formula; symmetry; system; functional; remark; result
delafossite CuScO2; R-3m, rhombohedral; Te_Sc, 1 in 7; r2SCAN+rVV10; -; "total spin moment ms of the cell 1 μB; largest local spin magnetic moment μ_spin 0.206 μB"
AgPt4; -; film, in (101) orientation,, about 10 Å thick ({531} on the underlying cubic axes), with Pd for the outermost Pt; HISS; -; near-Fermi-level density of states (DOS, window half-width ≈ 0.2 eV) 0.654 states/eV per atom
orthorhombic CdMg2CaTeSe3; Immm, orthorhombic; -; r2SCAN meta-GGA; -; heat of formation -1.29 eV atom⁻¹
orthorhombic GaPt2CaSi; Cmme, orthorhombic; -; r2SCAN meta-GGA; -; near-Fermi-level density of states (DOS, window half-width ≈ 0.4 eV) 0.501 states/eV per atom
(110)-oriented tetragonal Cu7Ag2 surface; I4/mmm, tetragonal; 3.9 Å film; DFT-LDA; doubtful; near-Fermi-level density of states (DOS, window half-width ≈ 0.2 eV) 0.314 states/eV per atom
monoclinic PdHfSi; P2_1/m, monoclinic; Va_Pd (q = 0) (next to 5 Hf, 3 Pd and 4 Si), 36-atom cell; HISS; -; near-Fermi-level density of states (DOS, window half-width ≈ 0.4 eV) 0.195 states/eV per atom
(010)-oriented orthorhombic TiInF5 surface; Imm2, orthorhombic; 8.9 Å film; r2SCAN meta-GGA; doubtful: it includes the strain energy of another functional's geometry; E_surf 0.02 J m-2
orthorhombic Zr2ScP; Cmcm, orthorhombic; B_P, 1 in 6; r2SCAN meta-GGA; -; "unit-cell parameter a 3.569 Å; unit-cell edge length b 10.67 Å; c-axis lattice parameter 8.359 Å; average distance from the impurity site to the 9 nearest atoms 2.711 Å; relative variation of the volume per atom -0.943 %"
AlCr; -; film, in (110) orientation,, about 11 Å thick, with Zn for the outermost Al; GGA-PBEsol; doubtful; "mean NN distance 2.417 Å; distance between the outermost atomic planes 9.778 Å; distance from a substituted site to the nearest host atom in the film 2.538 Å"
FrMnSb; P4/nmm; -; r2SCAN meta-GGA; -; largest local spin magnetic moment μ_spin 4.417 μB
(11-20)-oriented trigonal TlGeSbBr6 surface; P312, trigonal; 7.1 Å film; HSE06 hybrid DFT; -; E_surf 0.05 J m-2
AuPd2InSn2; P-3m1; -; HSE06 hybrid DFT; doubtful: it includes the strain energy of another functional's geometry; heat of formation -0.36 eV atom⁻¹
LaGa3; C2/m; (100) surface, 10.9 Å film; DFT-LDA; doubtful: it includes the strain energy of another functional's geometry; E_surf 1.05 J m-2
TaW3; Immm; (010) surface, 6.7 Å film; GGA-PBEsol; -; E_surf 3.53 J m-2
rhombohedral GaIn7Se8; R3m, rhombohedral; two-dimensional crystal, 2 layers; vdW-DF; -; E_vac − E_VBM 5.75 eV
alpha-Co; P6_3/mmc, hexagonal; Ti_Co, 4.17% Ti; GGA-PBEsol; doubtful; "unit-cell parameter a 2.465 Å; c-axis lattice parameter 3.988 Å; average distance from the impurity site to the 12 nearest atoms 2.497 Å; relative variation of the volume per atom 1.194 %"